compound; space group; case; functional; remark; result
cubic RhAgCaH6; F-43m, cubic; Ni substitutional on Rh, 1 in 4; SCAN; doubtful: it includes the strain energy of another functional's geometry; substitution energy 2.24 eV
rhombohedral Zn2CuBa; R-3m, rhombohedral; (11-20) facet, 4.3 Å film; PBEsol; -; electronic density of states near the Fermi level (within about 0.2 eV) 0.789 states/eV per atom